Simulation summary

Task: estimate the r2SCAN+rVV10 result for Nb (110) on Co2B (211).
Answer: work of separation 5.07 J/m2, shortest distance across the interface 2.25 Å and junction contact potential -0.30 eV

Task: estimate the r2SCAN+rVV10 result for TmAu (110) on triclinic HfZrO4 (001) [baddeleyite (001)] (remark: this method failed a lab check: work of separation).
Answer: work of separation 2.09 J/m2

Task: estimate the r2SCAN+rVV10 result for KAgO (101) on AlN (11-20).
Answer: work of separation 0.98 J/m2, shortest distance across the interface 1.80 Å and interface dipole -2.15 eV

Q: What does r2SCAN+rVV10 give for Pt5Se4 (001) on MgGeAs2 (110) (remark: this method failed a lab check: work of separation)?
A: The work of separation is 1.09 J/m2.

Task: estimate the r2SCAN+rVV10 result for Pm-3m ScPt(111) on P63/mmc AuSn(10-11).
Answer: work of separation 2.52 J/m2, shortest distance across the interface 2.74 Å and junction contact potential -1.85 eV

Q: What does r2SCAN+rVV10 give for Hf2Ge (112) on Pt (111)?
A: The work of separation is 5.87 J/m2, the shortest distance across the interface is 2.41 Å and the junction contact potential is -2.53 eV.

Q: What does r2SCAN+rVV10 give for Rh (110) on MgSiN2 (010) (remark: this method failed a lab check: work of separation)?
A: The work of separation is 2.37 J/m2.

Q: What does r2SCAN+rVV10 give for CoAsS (010) on SrTiO3 (100)?
A: The work of separation is 0.81 J/m2, the shortest distance across the interface is 2.63 Å and the interface dipole is -0.49 eV.

Q: What does r2SCAN+rVV10 give for a film of Pb (111) on rhombohedral perovskite-structured LaAlO3 (10−14) (remark: this method failed a lab check: a work of adhesion's change between two substrates)?
A: The work of separation is 0.50 J/m2, the work of adhesion (lesser of the work of separation and twice the metal surface energy) is 0.50 J/m2 and the contact angle is 86 deg.

Q: What does r2SCAN+rVV10 give for AlP (110) on ZnGeAs2 (110), coincidence cell 4?
A: The work of separation is 1.09 J/m2, the minimum film–substrate interatomic distance is 2.34 Å and the interface dipole is 0.00 eV.

Q: What does r2SCAN+rVV10 give for Cmcm NiB(111) on C2/m CuAl(001)?
A: The work of separation is 2.82 J/m2, the shortest distance across the interface is 2.14 Å and the junction contact potential is 1.30 eV.

Task: estimate the r2SCAN+rVV10 result for BaSrTi2O6 (100) [perovskite (110)] on BeTe (110).
Answer: work of separation 1.46 J/m2, shortest distance across the interface 1.56 Å and interface dipole -2.06 eV

Task: estimate the r2SCAN+rVV10 result for Fd-3m TiW(110) [bcc (110)] on P21/m Bi2In4S9(001) (remark: this method failed a lab check: work of separation).
Answer: work of separation 3.26 J/m2

Task: estimate the r2SCAN+rVV10 result for CrB4 (100) on hexagonal NbN (10-11).
Answer: work of separation 4.65 J/m2, shortest distance across the interface 2.01 Å and junction contact potential 0.25 eV

Task: estimate the r2SCAN+rVV10 result for NbO (100) on TaN (10-10) (P-6m2).
Answer: work of separation 4.74 J/m2, shortest distance across the interface 2.27 Å and junction contact potential -2.40 eV

Task: estimate the r2SCAN+rVV10 result for ZrNi3 (0001) on Pt2B (0001).
Answer: work of separation 4.34 J/m2, shortest distance across the interface 2.47 Å and junction contact potential -0.75 eV